r2SCAN gives YAl4N5 (space group Pmn21) a D_calc of 3.88 g/cc, an E_compound − E_competing phases of 102 meV atom⁻¹ and a cohesive energy (E_coh) of 5.84 eV atom⁻¹. r2SCAN predicts that Bi3 Cs5 Ni1 (space group Cmcm) (non-spin-polarized) has a mean atomic volume of 48.5 Å³/atom. r2SCAN+rVV10 predicts that Fe1 Ta2 Te6 (space group C2/m) has a D_calc of 8.09 g/cc, an E_compound − E_competing phases of 16 meV atom⁻¹, a cohesive energy (E_coh) of 4.38 eV atom⁻¹ and a density of states at the Fermi energy of 0.19 per eV per atom. r2SCAN gives Ca1 O3 Re1 (space group Pnma) a mean atomic volume of 11.7 Å³/atom. r2SCAN gives Cu1 Hg1 O2 (space group I41/a) a D_calc of 9.53 g/cc, an E_compound − E_competing phases of 45 meV atom⁻¹ and a cohesive energy (E_coh) of 3.05 eV atom⁻¹. r2SCAN predicts that B1 strontium monoxide has a D_calc of 5.01 g/cc, an E_compound − E_competing phases of -830 meV atom⁻¹ and a cohesive energy (E_coh) of 5.29 eV atom⁻¹. Measurements on it find a density of 4.99 g/cm³ (rock salt, 300 K, X-ray density) and a cohesive energy of 1002 kJ/mol (atomization energy of the solid, per formula unit). r2SCAN predicts that La2 Ni1 Sr1 Te5 (space group Pnma) has a calculated VBM–CBM gap of 0.18 eV. r2SCAN+rVV10 gives Mo1 O5 W1 (space group P-1) a D_calc of 7.29 g/cc, an E_compound − E_competing phases of 11 meV atom⁻¹, a cohesive energy (E_coh) of 6.34 eV atom⁻¹ and a density of states at the Fermi energy of 0.09 per eV per atom. r2SCAN+U gives Al1 Co1 Cs4 Cu4 F24 Na2 (space group P1) a maximum local magnetic moment of 3.06 Bohr magnetons, a magnetization of 0.09 T and a FM stabilisation energy against the most favourable competing order of -65 meV per magnetic atom. r2SCAN gives Sb3 Sr3 Y1 (space group R3) (non-spin-polarized) a D_calc of 5.06 g/cc and a cohesive energy (E_coh) of 3.74 eV atom⁻¹. r2SCAN+U predicts that Hf1 O5 Ti3 (space group Cm) has a mean atomic volume of 12.0 Å³/atom. r2SCAN+rVV10 predicts that Cu2 Mo2 S5 (space group P21/c) has a mean atomic volume of 17.2 Å³/atom.